Simulation summary

Task: estimate the r2SCAN+D3(BJ) result for an ultrathin sheet of Zr3TiS8 (#166) (2 layers).
Answer: conduction band minimum below the vacuum level 5.69 eV

Task: estimate the HSE06+SOC result for Se substituting for S (site 1 of 2) in GaAlS3 (R32) (1 in 24).
Answer: computed largest energy gap near the Fermi level 2.267 eV and computed highest occupied to lowest unoccupied eigenvalue gap 2.267 eV

Task: estimate the SevenNet-0 (machine-learned potential) result for Y2Sc4Al3InN10 (#12).
Answer: transverse elastic wave velocity in the polycrystal 4.450 km/s and Debye temperature from elastic wave velocities 654.7 K

Task: estimate the HISS result for neutral antisite La on the Pt sublattice in La3Pt2Si4 (#12) (27-atom cell).
Answer: electronic density of states near the Fermi level (within about 0.4 eV) 0.401 states/eV per atom

Task: estimate the r²SCAN result for neutral antisite Mg on the Cu sublattice (site 4 of 4) in Mg3YCu8 (#8) (36-atom cell).
Answer: electronic density of states near the Fermi level (within about 0.4 eV) 0.439 states/eV per atom

Q: What does AM05 give for neutral antisite W on the Hf sublattice (site 1 of 2) in Hf2WIrO8 (#35) (24-atom cell)?
A: The electronic density of states near the Fermi level (within about 0.4 eV) is 0.367 states/eV per atom.

Task: estimate the HISS result for a (001)-oriented KHSeO3 surface (#2) (11.7 Å film).
Answer: computed bandgap 6.29 eV

Task: estimate the HSE06 result for substitutional In on the Mg site in MgAl2GeO6 (#15) (1 in 4).
Answer: unit-cell parameter a 8.789 Å, cell parameter along the b axis 10.46 Å, unit-cell edge length c 5.632 Å, average of the 6 shortest interatomic distances from the doping site 2.459 Å and atomic volume change ΔΩ/Ω0 3.910 %